{"formula": "PdSSe", "sg": "P21/c", "case": "[001] axis strained uniaxially by +1%", "xc": "rev-vdW-DF2", "lattice constant a [Å]": 5.784, "lattice constant b [Å]": 7.222, "lattice constant c [Å]": 5.709, "density [g/cm³]": 6.056, "mean distance to the nearest neighbour [Å]": 2.300, "shortest distance from S to its first shell of neighbours [Å]": 2.111}